Calculated properties

* largely disordered AlBa deposited on a-HfO$_2$: r2SCAN (remark: a learned potential made the glass) Φ$_m$ of the separated electrode 2.384 eV, work of separation W$_{sep}$ without relaxation 2.329 J/m2
* AlIr deposited on a-ZrO$_2$: r2SCAN (remark: a learned potential made the glass) Φ$_m$ of the separated electrode 4.291 eV, work of separation W$_{sep}$ without relaxation 2.887 J/m2
* crystalline Mo$_3$VN$_4$ deposited on a-HfO$_2$: r2SCAN (remark: a learned potential made the glass) Φ$_m$ of the separated electrode 3.581 eV, work of separation W$_{sep}$ without relaxation 2.051 J/m2
* crystalline HfTiC$_2$ deposited on a-HfO$_2$: r2SCAN (remark: a learned potential made the glass) Φ$_m$ of the separated electrode 4.089 eV, work of separation W$_{sep}$ without relaxation 1.974 J/m2
* largely disordered CuNb deposited on a-HfO$_2$, interfacial oxygen 2 nm⁻²: r2SCAN (remark: a learned potential made the glass) Φ$_m$ of the separated electrode 4.239 eV, work of separation W$_{sep}$ without relaxation 3.238 J/m2
* crystalline V$_3$MoC$_4$ deposited on a-Al$_2$O$_3$, interfacial oxygen 4.5 nm⁻²: r2SCAN (remark: a learned potential made the glass) Φ$_m$ of the separated electrode 5.078 eV
* largely disordered AlSr deposited on a-Al$_2$O$_3$, interfacial oxygen 7 nm⁻²: r2SCAN (remark: a learned potential made the glass) Φ$_m$ of the separated electrode 3.131 eV
* crystalline Al$_3$W deposited on a-ZrO$_2$: r2SCAN (remark: a learned potential made the glass) Φ$_m$ of the separated electrode 4.248 eV, work of separation W$_{sep}$ without relaxation 2.271 J/m2
* Cd$_3$Zr deposited on a-HfO$_2$: r2SCAN (remark: a learned potential made the glass) Φ$_m$ of the separated electrode 3.600 eV, work of separation W$_{sep}$ without relaxation 1.327 J/m2
* CdMo deposited on a-ZrO$_2$: r2SCAN (remark: a learned potential made the glass) Φ$_m$ of the separated electrode 3.843 eV, work of separation W$_{sep}$ without relaxation 0.788 J/m2
* largely disordered Ba$_3$Ir deposited on a-ZrO$_2$, interfacial oxygen 2 nm⁻²: r2SCAN (remark: a learned potential made the glass) Φ$_m$ of the separated electrode 2.452 eV, work of separation W$_{sep}$ without relaxation 2.924 J/m2
* crystalline NbZrN$_2$ deposited on a-ZrO$_2$: r2SCAN (remark: a learned potential made the glass) Φ$_m$ of the separated electrode 2.585 eV, work of separation W$_{sep}$ without relaxation 2.544 J/m2
* largely disordered LuNi deposited on a-ZrO$_2$, interfacial oxygen 7 nm⁻²: r2SCAN (remark: a learned potential made the glass) Φ$_m$ of the separated electrode 3.691 eV
* crystalline V$_3$AlN$_4$ deposited on a-HfO$_2$, interfacial oxygen 4.5 nm⁻²: r2SCAN (remark: a learned potential made the glass) Φ$_m$ of the separated electrode 6.038 eV
* Ba3Au on amorphous HfO2: r2SCAN (remark: a learned potential made the glass) Φ$_m$ of the separated electrode 2.311 eV
* crystalline RuTi deposited on a-Al$_2$O$_3$, interfacial oxygen 7 nm⁻²: r2SCAN (remark: a learned potential made the glass) Φ$_m$ of the separated electrode 4.594 eV, work of separation W$_{sep}$ without relaxation 2.888 J/m2